Calculated properties

gaseous YO(OH) (name: hydroxooxoyttrium) was studied in ωB97M-V without VV10//ωB97X-D3(BJ), where its μ equals 6.63 D.
Within DD-RSH-CAM, a substitutional Al impurity at the Ga site (Al_Ga) in cubic GaSb is found to have an only stable charge state of 0.00 e.
An O vacancy holding one H (charge 0; as H on metal; the missing O was bonded to 3 In and 1 Zn; nearest metals In at 2.1 Å, Zn at 2.3 Å, In at 2.5 Å, In at 2.8 Å and Ga at 3.0 Å) in amorphous InGaZnO4 was studied in HSE06 on r²SCAN geometries (remark: not checked against measurements; a learned potential made the glass; this form is never the stable one in HSE06), where its overall ESR hyperfine broadening from In, Ga and H nuclei (standard deviation σ) equals 698.5 mT, its second-moment width √M_2 of the full In, Ga and H ESR hyperfine envelope omitting the nucleus with the largest share of M_2 equals 14.1 mT and its spin PR (fraction of the ~170-atom supercell) equals 0.025.
An O atom (bonded to 1 In, 1 Ga and 2 Zn at 1.93 to 2.11 Å) in a-In–Ga–Zn–O with cation ratio In:Ga:Zn = 1:2:1 (pristine, quenched model 2) was studied in DFT (r2SCAN) (remark: such values missed their lab check; a learned potential made the glass), where its C_Q (e²qQ/h) of ¹⁷O equals -2.18 MHz and its η_Q equals 0.38.
A substitutional Ga impurity at the Y site (Ga_Y) in YAl3N4 (#8) (atomically ordered alloy, each species in equilibrium with its pure elemental phase) was studied in r²SCAN with HSE06 band edges (remark: not checked against measurements), where its formation energy (E_F = E_g/2) equals 0.51 eV and its ground-state defect charge for E_F − E_V = E_g/2 equals 0.00 e.
the reaction Mo(CH2CHCH2)Cp(CO)2* → Mo(CH2CHCH)Cp(CO)2* + H* on Mo(110) precovered with 1.7 CH2CHCH2 per nm² (1.75 nm² cell) was studied in rev-vdW-DF2 (remark: this method missed its lab check on clean surfaces' barriers), where its transition-state energy relative to the gas-phase reactant equals -4.32 eV and its transition-state destabilization relative to the clean surface, both energies referenced to the gas (positive = less stable) equals 0.06 eV.
Within ωB97X-D3(BJ), the transition state of the gas-phase protolysis Mo(CH2CHCH2)Cp(CO)2 + N2H4 → Mo(NH2NH)Cp(CO)2 + CH3CHCH2 (on the singlet potential energy surface) is found to have a length of the developing hydrogen–carbon bond of 1.26 Å and a Mayer bond order of the developing hydrogen–carbon bond of 0.68.
Within PBE0-D3(BJ), the gas-phase reaction Sn(OMe)4 + HF → SnF(OMe)3 + MeOH is found to have a transition-state imaginary wavenumber (magnitude) of 335 cm^-1, an internuclear distance of the partially broken F-H bond in the activated complex of 1.115 Å, an internuclear distance of the partially broken Sn-O bond in the activated complex of 2.048 Å, an interatomic distance between oxygen and hydrogen in the transition state, for the bond that forms of 1.229 Å and an interatomic distance between tin and fluorine in the transition state, for the bond that forms of 2.354 Å.